Calculations on Sr3Ta6Si4O26 (P-62m) with DFT (r2SCAN) yield a principal component of the electric field gradient at the strontium site of -1.32 ×10²¹ V/m², a ηQ(Sr) of 0.27, a magnitude of e²qQ/h at the Sr site of 9.76 MHz, a highest NQR transition frequency for Sr of 1.62 MHz, a principal component of the electric field gradient at the tantalum site of -22.1 ×10²¹ V/m² and a ηQ(Ta) of 0.20.
With DFT (r2SCAN), we obtain for monoclinic Sr4PbCeO8 (P2/m, monoclinic) a number of electrons in occupied 6s states per Pb atom of 1.0, a VBM-referenced center of mass of the occupied Pb 6s partial DOS of -6.38 eV, a number of electrons in occupied 6p states per Pb atom of 1.0, a VBM-referenced center of mass of the occupied Pb 6p partial DOS of -2.75 eV, a number of electrons in occupied 5d states per Ce atom of 1.5 and a VBM-referenced center of mass of the occupied Ce 5d partial DOS of -1.98 eV.
With DFT (r2SCAN), we obtain for monoclinic Y2TaC2 (C2/c, monoclinic) a bare conduction-electron plasma energy Ep of 2.45 eV, a lowest bare plasma energy over all polarisations of 2.21 eV, a lowest plasmon energy of 15.52 eV, a solar absorptance at zero transmittance of 57 %, a luminous transmittance T_lum for a 10 nm thin film of 46 % and a width of the hyperbolic region of 0.00 eV.
With DFT (r2SCAN), we obtain for orthorhombic Ca3Al2N4 (Pnnm, orthorhombic) a c-axis hole effective mass of 0.49 m0, an a-axis hole effective mass of 2.2 m0 and an effective hole mass parallel to b of 13 m0.
With DFT (r2SCAN), we obtain for ScAgAu4 (C2/m) an average volume of scandium atoms by Bader partitioning of 10.2 Å³, an average volume of silver atoms by Bader partitioning of 16.1 Å³ and an average volume of gold atoms by Bader partitioning of 20.5 Å³.
With DFT (r2SCAN), we obtain for NiAs-type cobalt arsenide a reflectivity at 450 nm of 34 %, a reflectivity at 550 nm of 50 %, a reflectivity at 633 nm of 54 % and a reflectivity at 650 nm of 56 %.
With r²SCAN+U, we obtain for triclinic Ba4InPu3O12 (P-1, triclinic) a number of electrons in occupied 5p states per Ba atom of 5.9, a VBM-referenced center of mass of the occupied Ba 5p partial DOS of -11.94 eV, a number of electrons in occupied 5s states per In atom of 0.6, a VBM-referenced center of mass of the occupied In 5s partial DOS of -5.44 eV, a number of electrons in occupied 5p states per In atom of 0.8 and a VBM-referenced center of mass of the occupied In 5p partial DOS of -3.61 eV.
Calculations on monoclinic C7H6CoN4 (C2/c, monoclinic) with r²SCAN+rVV10 yield an elastic modulus c11 of 52.5 GPa, an elastic modulus c12 of 24.8 GPa, an elastic modulus c13 of 19.6 GPa, an elastic modulus c22 of 21.9 GPa, an elastic modulus c23 of 12.9 GPa and an elastic modulus c33 of 21.8 GPa.
Calculations on monoclinic CsKUS3 (C2/c, monoclinic) with r²SCAN+rVV10 yield a mh at 5° to the (001) plane normal of 7.8 m0 and a hole effective mass at 5 degrees from the crystallographic a direction of 11 m0.
With DFT (r2SCAN), we obtain for orthorhombic Ni5Si (Amm2, orthorhombic) an average volume of nickel atoms by Bader partitioning of 10.5 Å³ and an average volume of silicon atoms by Bader partitioning of 10.6 Å³.
With r²SCAN+rVV10 shifted to the HSE06 gap, we obtain for monoclinic C11H14O2S (P21, monoclinic) a direct absorption edge (α = 1 μm⁻¹) of 5.12 eV, a computed absorption onset energy minus bandgap of 0.10 eV, a direct absorption edge (α = 10 μm⁻¹) of 5.92 eV, a 589 nm absorption coefficient due to k-conserving transitions of 0.00 per μm and a maximum theoretical PV efficiency for a 0.5-micrometer-thick absorber (direct absorption only) of 0.0 %.
Calculations on LiAl(CN2)2 (Pbcn) with DFT (r2SCAN) yield a bandgap pressure coefficient αP of -20.3 meV/GPa, a computed V(dE_g/dV) of 1.82 eV, a computed volume deformation potential of the minimum direct band gap of 1.33 eV and a bulk modulus of 89.3 GPa.
With r²SCAN+SOC, we obtain for monoclinic Nb9O21(AsO4) (C2, monoclinic) a valence-band spin splitting of 2 meV and a spin-orbit-induced spin splitting in the conduction band of 0.00 meV.
Calculations on Y3Ni2RhIn3 (P-62m) with DFT (r2SCAN) yield a principal component of the electric field gradient at the rhodium site of 4.90 ×10²¹ V/m², a ηQ(Rh) of 0.00, a principal component of the electric field gradient at the indium site of 2.18 ×10²¹ V/m², a ηQ(In) of 0.41, a magnitude of e²qQ/h at the In site of 40.6 MHz and a highest NQR transition frequency for In of 6.68 MHz.
With r²SCAN+U, we obtain for AgW(PO4)2 (C2/m) an average spin moment ms per W site including the moments it induces of 1 μ_B.
With r²SCAN+rVV10, we obtain for rhombohedral ordered Mg0.5Hg0.5Se0.5S0.5 (R3m, rhombohedral) an effective mass of holes in the a–b plane of 0.51 m0 and a c-axis hole effective mass of 5.9 m0.